According to r2SCAN + SOC, NiPdAg (P4/nmm) has a Pd orbital moment for magnetization along the c axis of 0.019 μB and an orbital contribution to the Pd magnetic moment with spins oriented along the a axis of 0.016 μB.

At the HSE06 + SOC level, mobile holes (h⁺) in C4H14Li2O12P4 (C2/c, #15) shows a S at carrier concentration 1e+18 cm⁻³ and T = 600 K of 759 μV/K, a S at carrier concentration 1e+19 cm⁻³ and T = 600 K of 561 μV/K, a S at carrier concentration 1e+20 cm⁻³ and T = 600 K of 362 μV/K and a S at carrier concentration 1e+21 cm⁻³ and T = 600 K of 164 μV/K.

At the r²SCAN level, Sr2NiAsN (P4/mmm, #123) shows a T_vis of a 10 nm film of 51 %.

According to r2SCAN+rVV10, Ag2HgF6 (P-1, #2) has a principal EFG component Vzz at the Hg site of -27.3 ×10²¹ V/m², a ηQ(Hg) of 0.72, a modulus of the mercury nuclear quadrupole coupling e²Qq/h of 255 MHz and a highest NQR transition frequency for Hg of 138 MHz.

According to HSE, LiNiRhO4 (Imma) has a maximum absolute site-projected moment within Ni spheres of 1.07 μB, a maximum absolute site-projected moment within Rh spheres of 0.66 μB and a maximum absolute site-projected moment within O spheres of 0.11 μB.

According to r²SCAN, MnNi6Ir (P4/mmm) has a modulus of the iridium nuclear quadrupole coupling e²Qq/h of 69.7 MHz and a highest NQR transition frequency for Ir of 34.8 MHz.

At the r²SCAN level, the 193Ir Mössbauer spectrum of Ca3Ir2Ga2 (Pbcm) shows a quadrupolar splitting for Ir of -4.71 mm/s, a principal EFG component Vzz at the Ir site of -27.5 ×10²¹ V/m² and a ηQ(Ir) of 0.83.

According to r2SCAN + SOC, Y2Fe2Si2C (C2/m, #12) has a magnetocrystalline energy of 0.028 meV per magnetic atom.